First-principles data

According to r2SCAN on HSE06 geometries, Tc_Zr in m-zirconium dioxide (charge -3, spin 1, about C1 symmetry, nucleus: O with 1 Tc at 1.98 Å and 2 Zr at 1.99 to 2.11 Å, 1.98 Å from the atom with the most spin) (remark: this charge is never the stable one; the ground state is unsure; in a test radical the isotropic part was over 25% off the all-electron value) has an isotropic ¹⁷O hyperfine coupling a of -6.82 MHz and an axial ¹⁷O hyperfine coupling b (A∥ = a + 2b) of 3.45 MHz.
At the r2SCAN on HSE06 geometries level, W_Hf in polar orthorhombic hafnia [Pca21] (charge -1, spin 3/2, about C1 symmetry, nucleus: O with 2 Hf at 2.01 to 2.11 Å and 1 W at 2.07 Å, 2.07 Å from the atom with the most spin) (remark: the electron may be partly the host's own; in a test radical the isotropic part was over 25% off the all-electron value) shows an isotropic ¹⁷O hyperfine coupling a of -5.47 MHz and an axial ¹⁷O hyperfine coupling b (A∥ = a + 2b) of 2.06 MHz.
According to r2SCAN on HSE06 geometries, Au_Al in corundum (aluminum oxide) (charge -1, spin 1/2, about C1 symmetry, nucleus: O with 3 Al at 1.80 to 1.94 Å and 1 Au at 2.05 Å, 2.05 Å from the atom with the most spin) (remark: in a test radical the isotropic part was over 25% off the all-electron value) has an isotropic ¹⁷O hyperfine coupling a of -52.1 MHz and an axial ¹⁷O hyperfine coupling b (A∥ = a + 2b) of -21.6 MHz.